Computed values

Compound, Space group, Case, Theory, Remark, ΔE_sub [eV]
Ga1 In1 O4 Zn1, No. 160, "substitutional Li impurity at the Zn site, 1 in every 4 substituted", DFT (PBEsol), -, 0.9
C, -, "substitutional N impurity in a sheet, 1 in every 54 substituted", DFT (PBE), doubtful, 0.5